## BaO3 (space group Aea2), (010) surface, 14.3 Å film
HSE06 hybrid DFT results
mean distance to the closest neighbouring atom: 1.735 Å
slab thickness between the outermost nuclei: 12.32 Å
shortest interatomic distance: 1.420 Å

## MoCuAl4 (space group P4/mmm)
optB88-vdW results
density of states within about 0.4 eV of the Fermi energy: 0.516 states/eV per atom

## SrMoNiP2(100) surface (space group #119), 7.8 Å film
TM results
work function: 3.9 eV

## Si4C3Ge (space group #31)
r2SCAN meta-GGA results
density of states within about 0.4 eV of the Fermi energy: 0.109 states/eV per atom

## Na2TlPO4(100) surface (space group #121), 8.4 Å film
HSE06 hybrid DFT results
E_vac − E_CBM: 3.2 eV

## Ag3AuSn (space group #8)
PET-OMat-S (machine-learned potential) results
Debye temperature from elastic constants: 153.3 K

## CoI2O6 (space group P21), (100) surface, 10.8 Å film
LDA+U results
maximum site-projected spin moment: 2.679 Bohr magnetons

## Sr2CeO4 (distrontium cerate) (space group #55), (100) surface plane, 6.1 Å film
r2SCAN meta-GGA results
E_vac − E_CBM: 2.6 eV

## BaZrSn2O7 (space group C2)
r2SCAN meta-GGA results
conduction-band effective mass: 0.46 m0

## W2Al5(100) surface (space group #127), 18.2 Å film
r2SCAN meta-GGA results
work function: 4.6 eV

## FeIr2(100) surface (space group #12), 4.7 Å film
HSE06 hybrid DFT results
remark: not the ground state; doubtful
work function: 5.0 eV

## MnAsSe, thin (001)-oriented layer, about 8 Å thick (on the ordered crystal's own axes)
HSE06 hybrid DFT results
magnetization M: 0.9 Bohr magnetons per atom

## Cd2HgC3N6 (space group #12)
SCAN+rVV10 results
average volume per atom: 13 Å3/atom

## MoNi4 (space group I4/m), (100) surface, 8.5 Å film
r2SCAN meta-GGA results
density of states within about 0.2 eV of the Fermi energy: 0.975 states/eV per atom

## MgTi3C (space group #221)
r²SCAN+D3(BJ)-ATM results
density of states within about 0.4 eV of the Fermi energy: 0.571 states/eV per atom

## Mg2RhAl3 (space group #166), Ir substituting for Rh (Ir_{Rh}), 25% Ir
HISS results
density of states within about 0.4 eV of the Fermi energy: 0.282 states/eV per atom

## Pt3O4 (platinum(II,IV) oxide) (space group #223), (111) surface plane, 4.8 Å film
DFT (PBEsol) results
work function: 5.4 eV

## Cd2SnS2Se (space group P3m1), (11-20) surface, 9.9 Å film
HISS results
calculated E_gap: 1.2 eV

## CaPd2Sn, (001) film, about 11 Å thick (on the ordered crystal's own axes), with Mg for the outermost Ca
HSE06 hybrid DFT results
density of states within about 0.2 eV of the Fermi energy: 0.332 states/eV per atom

## Ag2SnSTe2(100) surface (space group #36), 13.2 Å film
TASK results
calculated E_gap: 0.9 eV

## L12 PtNi3 (space group #221), Au substituting for Pt (Au_{Pt}), 1 in 8
BEEF-vdW results
density of states within about 0.4 eV of the Fermi energy: 1.460 states/eV per atom
near-EF spin polarization: -57.15 %
M_tot per cell: 18.16 Bohr magnetons
maximum site-projected spin moment: 0.675 Bohr magnetons

## Cs2MgPb (space group #63)
HSE06 hybrid DFT results
lattice parameter along the a axis: 12.30 Å
cell length b: 9.177 Å
unit-cell parameter c: 7.040 Å

## Sc4ZrN5 (space group Immm)
HSE06 hybrid DFT results
remark: doubtful: it includes the strain energy of another functional's geometry
ΔEf: -2.1 eV per atom

## InGa4NAs4 (space group R3m), (11-20) surface, 3.9 Å film
DFT (PBEsol) results
E_vac − E_CBM: 3.6 eV

## A15 Ta3Sn, W substituting for Sn (W_{Sn}), 1 in 8
r2SCAN meta-GGA results
density of states within about 0.4 eV of the Fermi energy: 0.868 states/eV per atom

## Ba2Sr2Sb2O (space group #139), Si substituting for Sb (Si_{Sb}), 1 in 10
BLYP results
calculated widest band gap in the vicinity of the Fermi level: 0.631 eV
calculated HOMO-LUMO gap: 0.000 eV

## SrMg6Al2 (space group P4/mmm), Y substituting for Sr, 1 in 4
DFT (PBEsol) results
energy of substitution: 0.0 eV

## VAgGa (space group P4/nmm)
r2SCAN meta-GGA results
density of states within about 0.4 eV of the Fermi energy: 0.454 states/eV per atom

## PbCdSnS3 (space group P3m1)
r²SCAN+rVV10 results
conduction-band effective mass: 0.27 m0

## HgPo (mercury polonide) (space group #152), Cd substituting for Hg (Cd_{Hg}), 8.33% Cd
HSE06 hybrid DFT results
lattice parameter along the a axis: 4.769 Å
unit-cell parameter c: 10.50 Å
⟨dNN⟩ (dopant site, 4-fold coordination): 2.977 Å
atomic volume change ΔΩ/Ω0: -0.067 %

## Hf3ZrSe7Te (space group #156), Br substituting for Se (Br_{Se}) (site 5 of 7), 1 in 21
r²SCAN+D3(BJ) results
density of states within about 0.4 eV of the Fermi energy: 0.245 states/eV per atom

## IrBiS (space group #29)
r2SCAN meta-GGA results
average volume per atom: 20 Å3/atom